DFT results

PET-MAD-S 1.6+D3(BJ) (machine-learned potential) run on hexagonal LaTeCl [P63mc] finished: lowest optical phonon at the zone centre (negative if imaginary) = 43.30 cm⁻¹
PET-OMat-S (machine-learned potential) run on monoclinic W4GeSi7 [Pm] finished: lowest optical phonon at the zone centre (negative if imaginary) = 128.3 cm⁻¹
PBE run on monoclinic In2GaAlO6 [Cm] finished: lowest optical phonon at the zone centre (negative if imaginary) = 80.72 cm⁻¹
r2SCAN run on orthorhombic PbSi7 [Amm2] finished: lowest optical phonon at the zone centre (negative if imaginary) = 47.25 cm⁻¹
PET-MAD-S 1.6 (machine-learned potential) run on SnGeSi4 [P3m1] finished: lowest optical phonon at the zone centre (negative if imaginary) = 59.73 cm⁻¹
MACE-MPA-0 (machine-learned potential) run on ScP [P63/mmc], on the lattice of TiP finished: lowest optical phonon at the zone centre (negative if imaginary) = 148.7 cm⁻¹
PBE run on wurtzite zinc sulfide finished: lowest optical phonon at the zone centre (negative if imaginary) = 66.06 cm⁻¹, mean electronic relative permittivity = 5.845; vs experiment: ZnS (phase not stated): electronic permittivity 5.13 (single crystal, square of refractive index extrapolated to long wavelength, prism refraction)
PET-OMat-S (machine-learned potential) run on cubic WCo3 [Pm-3m] finished: lowest optical phonon at the zone centre (negative if imaginary) = 143.9 cm⁻¹